Computed values

tetragonal Ni$_6$SiGe (P4/mmm), P4/mmm-type order, 33% pairs of dissimilar atoms by PET-OMAD-S (machine-learned potential) -> configurational energy (Fm$\bar{3}$m ordering taken as zero) -5.316 meV/atom